Simulation summary

Zn3Ga13 (Cm) was studied in r2SCAN meta-GGA, where its atomic volume equals 17.6 Å³/atom.
RhPt2 (P-3m1) was studied in r2SCAN meta-GGA, where its Rh 4d partial density of states at the Fermi level per eV per Rh atom equals 1.37 and its Pt 5d partial density of states at the Fermi level per eV per Pt atom equals 0.97.
Within HSE06 hybrid DFT, UC10O2N2H10Cl4 (P-1) is found to have a theoretical Eg of 3.50 eV.
ScNi2B2 (I4/mmm) was studied in r2SCAN meta-GGA, where its mean net atomic charge of Sc from Bader analysis equals 1.67 e, its mean net atomic charge of Ni from Bader analysis equals -0.22 e and its mean net atomic charge of B from Bader analysis equals -0.62 e.